1. SrScAgS$_{3}$ (Cmcm), lattice fixed to that of SrScAgSe$_{3}$: DFT-r2SCAN mean distance to the nearest neighbour 2.624 Å, mean distance from the S site to its first shell of neighbours 2.722 Å
2. TiPt2 (Cmcm): EAM (force field) lowest optical phonon at the zone centre (negative if imaginary) 58.52 cm⁻¹
3. 1T-MnSe$_{2}$, under biaxial strain of +2.25% in the (0001) plane: vdW-DF-cx lowest optical phonon at the zone centre (negative if imaginary) 141.4 cm⁻¹
4. ZB GaAs: DFT-PBEsol highest zone-centre vibration of the computed cell 262.4 cm⁻¹